We ran r2SCAN on RbY$_2$CuS$_4$ (Cmcm) (300 K) and found that its cubic forces at classical thermal displacements percent of harmonic is 20, its four phonon percent of heat carrying phonons scattering is 12 and its tunnelling percent of conductivity is 5. We ran r2SCAN+rVV10 on Ca6ZrSe8 (Fm-3m) (at 600 K) and found that its cubic forces at classical thermal displacements percent of harmonic is 26, its four phonon percent of heat carrying phonons scattering is 12 and its tunnelling percent of conductivity is 16. We ran r2SCAN and r2SCAN+rVV10 on Tl$_2$ZrS$_3$ (P2$_1$/m) and found that its highest polar longitudinal frequency is 345 cm-1. We ran HSE06 with spin–orbit coupling on electrons in Ca3Pb (Pm-3m) and found that its Seebeck coefficient at 900 K (doping 1e+18 per cm³) is -57 μV/K, its Seebeck coefficient at 900 K (doping 1e+19 per cm³) is -58 μV/K, its Seebeck coefficient at 900 K (doping 1e+20 per cm³) is -68 μV/K and its Seebeck coefficient at 900 K (doping 1e+21 per cm³) is -60 μV/K. When TlScS$_2$ (P6$_3$/mmc) is calculated with r2SCAN, the mean phonon frequency (Tl) is 43 cm-1, the mean phonon frequency (Sc) is 201 cm-1 and the mean phonon frequency (S) is 218 cm-1. We ran r2SCAN+rVV10 on WMo$_3$S$_8$ (P$\bar{6}$m2) and found that its highest mode slope is 3.0 cm-1/GPa, its highest mode Gruneisen parameter is 0.26, its least Gruneisen parameter of modes from 50 cm-1 is 0.17 and its bulk modulus is 41 GPa. We ran HSE06 with spin–orbit coupling on electrons in BiZnInS4 (Imma) and found that its highest power factor over relaxation time (300 K) is 2.3 ×10¹⁰ W/(m K² s), its highest power factor over relaxation time (600 K) is 8.9 ×10¹⁰ W/(m K² s) and its highest power factor over relaxation time (900 K) is 21 ×10¹⁰ W/(m K² s). When GdLu$_7$O$_{12}$ (I2$_1$2$_1$2$_1$) (600 K) is calculated with r2SCAN, the median free path (heat carriers) is 64 nm, the median speed (heat carriers) is 2.6 km/s and the median lifetime (heat carriers) is 22 ps. We ran HSE06 on valence-band holes in MgAgAs-type ErPdSb and found that its Seebeck coefficient at 300 K (doping 1e+18 per cm³) is 408 μV/K, its Seebeck coefficient at 300 K (doping 1e+19 per cm³) is 217 μV/K and its Seebeck coefficient at 300 K (doping 1e+20 per cm³) is 71 μV/K. When Gd2SiO5 (C2/c) is calculated with r2SCAN, the highest phonon frequency is 1039 cm-1, the highest longitudinal phonon frequency at gamma is 1034 cm-1, the mean phonon frequency is 390 cm-1, the Debye temperature of the mean phonon frequency is 749 K, the widest phonon gap is 266 cm-1 and the zero point energy is 72.6 meV/atom. When NaTl$_3$Cu$_4$Te$_2$O$_{12}$ (C2/m) (300 K) is calculated with r2SCAN, the lattice thermal conductivity (a) is 0.38 W/(m K), the lattice thermal conductivity (b) is 0.90 W/(m K) and the lattice thermal conductivity (c) is 1.2 W/(m K). We ran r2SCAN on KLi6TaO6 (R-3m) (at 300 K) and found that its lattice thermal conductivity is 7.8 W/(m K), its isotopically pure lattice thermal conductivity is 7.9 W/(m K), its lattice thermal conductivity in 100 nm grains is 5.5 W/(m K), its lattice thermal diffusivity is 2.6 mm²/s, its isochoric heat capacity is 3.01 MJ/(m³ K) and its heat capacity weighted anharmonic linewidth percent of frequency is 1.8. When CoSnTeO$_6$ (P$\bar{3}$1c) is calculated with r2SCAN+U, the mean phonon frequency (Co) is 168 cm-1, the mean phonon frequency (Sn) is 210 cm-1, the mean phonon frequency (Te) is 258 cm-1 and the mean phonon frequency (O) is 476 cm-1. When Na2Dy2B2TeO10 (P21/c) is calculated with r2SCAN (remark: without LO-TO splitting), the highest zone-center phonon is 1378 cm-1. When MgCdS$_2$ (I$\bar{4}$2d) is calculated with r2SCAN, the static dielectric constant is 7. We ran r2SCAN on YCo$_4$B$_4$ (P4$_2$/nmc) and found that its rms displacement at 298 K (Y, c) is 0.057 Å, its rms displacement at 298 K (Y, perpendicular to c) is 0.061 Å, its rms displacement at 298 K (Co, c) is 0.061 Å, its rms displacement at 298 K (Co, perpendicular to c) is 0.062 Å, its rms displacement at 298 K (B, c) is 0.079 Å and its rms displacement at 298 K (B, perpendicular to c) is 0.074 Å. When pyrochlore Pt$_2$In$_2$O$_7$ is calculated with r2SCAN, the electronic permittivity is 6.79, the ionic permittivity is 6.32, the refractive index is 2.61, the birefringence is 0.000, the reflectance below the gap is 0.198 and the electronic polarisability is 19.6 Å³ per formula unit. We ran r2SCAN on MgGaF$_5$ (P2$_1$2$_1$2$_1$) (300 K) and found that its median free path (heat carriers) is 24 nm, its median speed (heat carriers) is 2.9 km/s and its median lifetime (heat carriers) is 6.2 ps. When MnTa$_2$F$_{12}$ (P$\bar{1}$) is calculated with r2SCAN+U+rVV10 and HSE06, the strongest infrared line is 546 cm-1, the strongest infrared line's intensity is 949 km/mol, the total infrared intensity is 4230 km/mol and the highest polar longitudinal frequency is 738 cm-1. We ran r2SCAN on Ba$_2$Sc$_2$O$_5$ (Ima2) (remark: signs depend on the cell's orientation) and found that its Pockels coefficient (r33) is -2.73 pm/V, its Pockels coefficient (r13) is 2.23 pm/V, its Pockels coefficient (r51) is 1.87 pm/V, its Pockels coefficient (r42) is 0.96 pm/V and its Pockels coefficient (r23) is 0.82 pm/V. We ran r2SCAN with spin–orbit coupling on holes in CaC2-III (C2/m) and found that its Seebeck coefficient at 300 K (doping 1e+18 per cm³) is 743 μV/K, its Seebeck coefficient at 300 K (doping 1e+19 per cm³) is 545 μV/K, its Seebeck coefficient at 300 K (doping 1e+20 per cm³) is 348 μV/K and its Seebeck coefficient at 300 K (doping 1e+21 per cm³) is 163 μV/K. We ran r2SCAN on LaAl$_4$ (I4/mmm) and found that its mean linear thermal expansion at 300 K is 14.1 ppm/K, its fully quasi harmonic thermal expansion at 300 K is 15.2 ppm/K, its electrons part of thermal expansion is 0.1 ppm/K, its mean Gruneisen parameter at 300 K is 1.67, its thermal pressure at 300 K is 3.0 MPa/K and its zero point swelling is 0.63 % of volume. We ran r2SCAN with spin–orbit coupling on Ba$_4$AsPO (Cmcm) (remark: The undoped crystal's own electrons and holes change the coefficient by 10 μV/K or more up to 10¹⁸ per cm³ at 900 K, and the second set's often at heavier doping and lower temperature too. Those values hang on the gap, and on giving electrons and holes the same relaxation time. r2SCAN usually makes a gap too narrow. HSE06 gives these bands a gap of 1.19 eV) and found that its undoped carriers of each sign (600 K) is 4.9e+15 per cm³ and its undoped carriers of each sign (900 K) is 2.4e+17 per cm³. When RuGa$_3$ (P4$_2$/mnm) (600 K) is calculated with r2SCAN, the cubic forces at classical thermal displacements percent of harmonic is 20, the four phonon percent of heat carrying phonons scattering is 12 and the tunnelling percent of conductivity is 11. We ran r2SCAN on ZnTa$_2$O$_6$ (P321) (300 K) and found that its median free path (heat carriers) is 49 nm, its median speed (heat carriers) is 2.9 km/s and its median lifetime (heat carriers) is 16 ps. We ran r2SCAN on Sc$_3$CoC$_4$ (Immm) and found that its mean phonon frequency (Sc) is 269 cm-1, its mean phonon frequency (Co) is 236 cm-1 and its mean phonon frequency (C) is 578 cm-1. We ran r2SCAN+U on LuMoO4 (C2/c) and found that its rms displacement along one axis at 0 K (Lu) is 0.030 Å, its rms displacement along one axis at 0 K (Mo) is 0.031 Å and its rms displacement along one axis at 0 K (O) is 0.054 Å. We ran r2SCAN on alpha-AgGaO$_2$ and found that its rms displacement along one axis at 298 K (Ag) is 0.088 Å, its rms displacement along one axis at 298 K (Ga) is 0.066 Å and its rms displacement along one axis at 298 K (O) is 0.073 Å. We ran r2SCAN with spin–orbit coupling on negative charge carriers (e⁻) in calcite-type InBO$_3$ (R$\bar{3}$c) and found that its Seebeck coefficient at 300 K (doping 1e+18 per cm³) is -393 μV/K, its Seebeck coefficient at 300 K (doping 1e+19 per cm³) is -203 μV/K and its Seebeck coefficient at 300 K (doping 1e+20 per cm³) is -63 μV/K. We ran r2SCAN+rVV10 on TlPrTe2 (R-3m) and found that its formation energy is -1.3 eV/atom. When ZnMnGeO4 (Pnma) (at 300 K) is calculated with r2SCAN+U, the lattice thermal conductivity (a) is 1.8 W/(m K), the lattice thermal conductivity (b) is 3.7 W/(m K) and the lattice thermal conductivity (c) is 4.3 W/(m K). When BTe (R$\bar{3}$m) is calculated with HSE06 with spin–orbit coupling, the undoped conductivity over relaxation time (900 K) is 9.1e-05 ×10¹⁸ per Ω m s.